Calculated properties

At the SevenNet-0 (machine-learned potential) level, P substituting for Si (site 7 of 7) in Sn3Ge2Si7 (P3m1) (1 in 21) shows a substitutional energy of -0.34 eV.
According to DFT (PBEsol), the (010) face of MgZn3S4 (magnesium zinc sulfide) (Cm) (slab thickness = 3.8 Å) has a surface formation energy of 0.43 J/m2.
At the hybrid DFT (HSE06) level, NbMo3Co4Si4 (niobium molybdenum cobalt silicide) (Pm) shows a theoretical Eg of 0.00 eV.
According to DFT (r2SCAN), the (11-20) face of Hf4Sb2AsP (P-3m1) (slab thickness = 3.8 Å) has a workfunction of 4.55 eV.
At the DFT (r2SCAN) level, Zr incorporated on the Ta sublattice in TaNbInC (tantalum niobium indium carbide) (P-6m2) (on 1 of 8 sublattice sites) shows a unit-cell edge length a of 3.180 angstrom, a unit-cell edge length c of 14.46 angstrom, a ⟨dNN⟩ (dopant site, 3-fold coordination) of 2.267 angstrom and a per-atom volume change ΔV/V0 of 0.919 %.
At the HISS level, the (001) face of BaLa2SnO6 (barium lanthanum tin oxide) (P21/c) (slab thickness = 17.4 Å) shows a theoretical Eg of 4.35 eV.
At the SevenNet-0 (machine-learned potential) level, N incorporated on the O sublattice (2-fold site) in InNaGe2O6 pyroxene (on 1 of 24 sublattice sites) shows a substitutional energy of 4.54 eV.
According to hybrid DFT (HSE06), the (110) face of Ru3RhAl4 intermetallic (P4/mmm) (slab thickness = 8.4 Å) has a theoretical Eg of 0.00 eV.
According to DFT (LDA), a freestanding sheet of CrS2 (chromium sulfide) (R3m) (number of layers: 3) (remark: doubtful) has a conduction band minimum below the vacuum level of 5.13 eV.
At the rVV10 level, Hf2PSe2 (R-3m) (remark: without LO-TO splitting) shows a top zone-centre optical mode of 354 cm-1.
According to DFT (PBEsol), the (100) surface of V3W2Mo3 (Immm) (4.6 Å film) has a surface formation energy of 3.65 J/m2.
According to DFT (r2SCAN), a neutral Pt vacancy (next to 4 Ag and 8 Pt) in ZrPt6Ag (P4/mmm) (32-atom cell) has an average displacement of first-nearest-neighbor atoms away from the defect site of -0.038 angstrom and a maximum host-atom displacement Δr_max of 0.144 angstrom.
At the hybrid DFT (HSE06) level, the (001) face of PtBiS (platinum bismuth sulfide) (P213) (slab thickness = 12.6 Å) (remark: doubtful: it includes the strain energy of another functional's geometry) shows a surface formation energy of 0.32 J/m2.
At the HSE06+D3(BJ) level, TaSn4Se10 (tantalum tin selenide) (P-3m1) (remark: doubtful: the cell's symmetry or starting geometry may have kept it from a lower structure) shows a N(E) within ~0.4 eV of EF of 0.169 states/eV per atom.
At the v2-sregTM level, Nb substituting for Ta in ZrTaSe2Te2 (P-3m1) (25% Nb) shows a N(E) within ~0.4 eV of EF of 0.399 states/eV per atom.
At the DFT (r2SCAN) level, Al4In4As5Sb3 (Cm) shows a unit-cell edge length a of 28.16 angstrom, a b-axis length of 4.283 angstrom and a unit-cell edge length c of 7.428 angstrom.
At the r2SCAN+SOC level, Sn incorporated on the Sb sublattice (3-fold site) in BaSb3 (barium antimonide) (C2/m) (on 1 of 24 sublattice sites) (remark: doubtful: it includes the strain energy of another functional's geometry) shows a substitutional energy of 0.03 eV.
According to PET-OMat-S (machine-learned potential), Co2Cu5 intermetallic (C2/m) has a modulus of rigidity (Hill average) of 59.20 GPa, a Hill Young's modulus EH of 157.7 GPa, a Poisson's ratio νH in the Hill approximation of 0.332, a longitudinal acoustic velocity (polycrystalline average) of 5.120 km s⁻¹, a polycrystalline transverse sound velocity of 2.569 km s⁻¹ and a θD from elastic constants of 379.8 K.
At the DFT (PBEsol) level, the (111) surface of YbSn3 (Pm-3m) (5.3 Å film) (remark: doubtful) shows a N(E) within ~0.2 eV of EF of 0.573 states/eV per atom.
At the r2SCAN+D3(BJ) level, Sn3GeSSe7 (Cm) shows an E_form of -0.38 eV/atom.
According to HISS, In incorporated on the Al sublattice in CoPtNi2Al4 intermetallic (I4/mmm) (on 1 of 16 sublattice sites) has a N(E) within ~0.4 eV of EF of 0.171 states/eV per atom, a spin polarisation in the vicinity of the Fermi level of 22.86 %, a net spin magnetic moment per cell of 8.321 Bohr magnetons and a maximum local spin moment of 1.690 Bohr magnetons.
At the DFT (PBEsol) level, BaSrTe2 (barium strontium telluride) (R3m) shows an E_form of -1.71 eV/atom.
At the MS1 level, the (110) surface of K2PdF4 (C2/m) (10.0 Å film) shows a valence band maximum below the vacuum level of 4.52 eV.
At the DFT (r2SCAN) level, Ca2LaNi intermetallic (P4mm) shows an E_form of -0.06 eV/atom.